DFT results

Calculations on Nb2Zr2HfO10 (space group #166) (+2% (0001) biaxial strain) with DFT (PBE) (remark: doubtful) yield a DOS within ~0.4 eV of EF of 0.513 states/eV per atom.
With DFT (PBEsol), we obtain for AuAl2 (space group #140) (+2.25% (110) biaxial strain) a DOS within ~0.2 eV of EF of 0.361 states/eV per atom, a strain energy per atom of 5.307 meV/atom and a mean in-plane stress σ∥ (positive = tensile) of 1.986 GPa.
Calculations on As2OTe2 (space group #129) with DFT (PBE) yield an average volume per atom of 23.4 Å³ per atom.
Calculations on scandium nitride (space group #225) (at the lattice parameters of InN) with SevenNet-l3i5 (machine-learned potential) yield an isotropic shear modulus μ (Hill approximation) of 88.71 GPa, a Hill Young's modulus EH of 208.3 GPa, an elastic stiffness constant C11 of 173.4 GPa, an elastic stiffness constant C12 of 73.04 GPa, an elastic stiffness constant C44 of 129.8 GPa and a νH of 0.174.